Calculated properties

HSE predicts that La_Sr (14-fold site) in Ba₂Ga₅InSr₃ (P6̄m2, No. 187) (on 1 of 12 sublattice sites) has a substitution energy of -0.48 eV.
PET-OMAD-S (machine-learned potential) predicts that Ba_La in AlGa₄La₂Pt₃ (P4̄m2, No. 115) (on 1 of 8 sublattice sites) (remark: doubtful: it relaxed to a cell whose proportions differ from the given one's by over 8%) has a substitution energy of 1.30 eV.
r²SCAN gives Ir substituting for Co (14-fold site) in Hf2ZrCo3 (P4/mmm) (1 in 12) a substitution energy of -1.38 eV.
rMS-RPBEl predicts that N_C in AuC₂Nb₄Si (P6̄m2, No. 187) (on 1 of 8 sublattice sites) (remark: doubtful: it includes the strain energy of another functional's geometry) has a substitution energy of -0.36 eV.